Formula & Symmetry & Functional & Computed band gap [eV] \\
\hline
Sc3Ga2N5 & Immm & HISS & 2.63 \\